Calculated properties

Formula, Symmetry, Case, Theory, Remark, Result
cubic tantalum monocarbide, Fm-3m, "random distribution of carbon vacancies, 2.9 per 100 lattice sites, or 6% of the C sites", PBEsol, -, density of states at the Fermi level 0.31 states/(eV atom)
amorphous Rh2Si, -, melt-quenched, LDA on PBEsol geometries, a learned potential made the glass, density of states at the Fermi level 0.74 states/(eV atom); energy above the Pnma crystal 0.194 eV/atom
CoSi, P213, "randomly placed Co vacancies, 12.0 per 100 lattice sites, or 24% of the Co sites", r²SCAN on PBEsol geometries, -, density of states at the Fermi level 0.34 states/(eV atom)
tetragonal niobium phosphide, I41md, "suspended 1.25 nm diameter [110]-oriented nanowire, 36 atoms per repeat, as Nb18P18", RPBE on rescaled r²SCAN geometries, "partly reconstructed from the ideal cut; functionals differ widely on its moments; its moments gain little, and may vanish with more k-points", density of states at the Fermi level 0.392 states/(eV atom)
tetragonal copper dialuminide, I4/mcm, "suspended 0.6 nm diameter [100]-oriented nanowire, 12 atoms per repeat, as Al8Cu4", r2SCAN, partly reconstructed from the ideal cut, density of states at the Fermi level 0.465 states/(eV atom)
tetragonal niobium arsenide, I41md, "suspended 1.02 nm diameter [100]-oriented nanowire, 16 atoms per repeat, as Nb8As8", RPBE on rescaled r²SCAN geometries, partly reconstructed from the ideal cut, density of states at the Fermi level 0.503 states/(eV atom)
orthorhombic titanium disilicide, Fddd, "suspended 0.95 nm diameter [100]-oriented nanowire, with a the shortest axis and c the longest, 24 atoms per repeat, as Ti8Si16", r2SCAN, "partly reconstructed from the ideal cut; magnetic here, unlike the bulk, perhaps spuriously; functionals differ widely on its moments; its moments gain little, and may vanish with more k-points", density of states at the Fermi level 0.492 states/(eV atom)
hexagonal vanadium disilicide, P6222, "chemical (antisite) disorder, long-range order parameter 0.76, where 1 is ordered and 0 random", LDA on PBEsol geometries, -, density of states at the Fermi level 0.51 states/(eV atom); total energy per atom referenced to the perfect lattice 0.215 eV/atom
cubic aluminum, Fm-3m, "suspended (111)-oriented film, 0.69 nm in thickness,, 3 atomic layers, with 7.3 Cl atoms/nm² adsorbed in an ordered layer on the top face", r2SCAN, partly reconstructed from the ideal cut, electronic density of states D(EF) per atom of the conducting material 0.430 states/(eV atom)
cubic cobalt disilicide, Fm-3m, "suspended (111)-oriented film, 0.61 nm in thickness,, 6 atomic layers, both faces Si-terminated and cut 0.77 Å above the next Co layer, with 8.2 H atoms/nm² adsorbed in an ordered layer on the top face", r2SCAN, -, electronic density of states D(EF) per atom of the conducting material 0.221 states/(eV atom)
W, Im-3m, "free-standing 1.19 nm diameter [111] nanowire, 19 atoms per repeat", RPBE on rescaled r²SCAN geometries, -, density of states at the Fermi level 0.890 states/(eV atom)
cubic scandium trialuminide, Pm-3m, "chemical (antisite) disorder, long-range order parameter 0.49, where 1 is ordered and 0 random", PBEsol, -, density of states at the Fermi level 0.57 states/(eV atom); total energy per atom referenced to the perfect lattice 0.219 eV/atom
cubic trimolybdenum silicide, Pm-3n, "chemical (antisite) disorder, long-range order parameter 0.75, where 1 is ordered and 0 random", r²SCAN on PBEsol geometries, -, density of states at the Fermi level 0.54 states/(eV atom); total energy per atom referenced to the perfect lattice 0.155 eV/atom
orthorhombic intermetallic HfAl, Cmcm, "aluminum atoms randomly occupying hafnium lattice sites, 6.2 per 100 lattice sites, or 12% of the Hf sites", PBEsol, -, density of states at the Fermi level 0.55 states/(eV atom)
amorphous Ni2Al3, -, melt-quenched, PBEsol, a learned potential made the glass, density of states at the Fermi level 0.33 states/(eV atom); energy above the P-3m1 crystal 0.188 eV/atom
TaN, P-6m2, "randomly placed Cl atoms on N sites, 5.9 per 100 lattice sites, or 12% of the N sites", PBEsol, -, density of states at the Fermi level 0.27 states/(eV atom)
tetragonal molybdenum disilicide, I4/mmm, "suspended (110)-oriented film, 0.68 nm in thickness,, 3 atomic layers", PBEsol + non-self-consistent spin-orbit coupling on rescaled r²SCAN geometries, -, density of states at the Fermi level 0.517 states/(eV atom)
cubic niobium metal, Im-3m, "suspended 0.63 nm diameter [110]-oriented nanowire, 8 atoms per repeat", PBEsol on rescaled r²SCAN geometries, -, density of states at the Fermi level 0.770 states/(eV atom)
Cu, Fm-3m, "free-standing 0.51 nm thick (110) film, 4 atomic layers", r2SCAN, -, density of states at the Fermi level 0.340 states/(eV atom)
Co, Fm-3m, "free-standing 0.8 nm thick (111) film, 4 atomic layers", r²SCAN on rescaled PBEsol geometries, a lower magnetic state may have been missed, density of states at the Fermi level 0.705 states/(eV atom)
WC, P-6m2, "free-standing 4.12 nm thick (0001) film, 29 atomic layers, both faces W-terminated", PBEsol + non-self-consistent spin-orbit coupling on rescaled r²SCAN geometries, -, density of states at the Fermi level 0.178 states/(eV atom)
Mo, Im-3m, "free-standing 0.6 nm diameter [110] nanowire, 8 atoms per repeat", PBEsol + non-self-consistent spin-orbit coupling on rescaled r²SCAN geometries, functionals differ widely on its moments, density of states at the Fermi level 2.64 states/(eV atom)
orthorhombic intermetallic ZrAl, Cmcm, "random distribution of zirconium vacancies, 6.2 per 100 lattice sites, or 12% of the Zr sites", PBEsol, many defects may have changed form on relaxing, density of states at the Fermi level 0.79 states/(eV atom)
Rh, Fm-3m, "free-standing 3.08 nm thick (111) film, 14 atomic layers", PBEsol on rescaled r²SCAN geometries, functionals differ widely on its moments, density of states at the Fermi level 1.36 states/(eV atom)